Calculated properties

## (110) full-Heusler Ru2TiGe surface, outermost layer Ru2TiGe, subsurface Ru2TiGe
r2SCAN results
tensile surface stress τ averaged over in-plane directions: 3.3 N/m

## (21-34) Ba2TeSe surface (R-3m), outermost layer Ba2TeSe, subsurface Ba2TeSe
r²SCAN+rVV10 results
tensile surface stress τ averaged over in-plane directions: 0.4 N/m

## Ti5Si2P2 (Cmce), (110) surface, ending in half a plane of Ti over Ti and Si
r2SCAN results
tensile surface stress τ averaged over in-plane directions: 2.9 N/m

## gamma-Cu3Sn (Fm-3m), (111) surface, ending in half a plane of Sn over Cu
r2SCAN results
tensile surface stress τ averaged over in-plane directions: 3.4 N/m